crystal  space group  functional  mass per unit volume [g/cc]  ΔE vs. competing phases [meV per atom]  cohesive energy [eV per atom]  N(EF) [per eV per atom]
ZrCoP  Pnma  r2SCAN+rVV10  7.32  -75  6.01  0.14
LaTi2N2  Immm  r2SCAN meta-GGA  5.71  53  6.09  0.45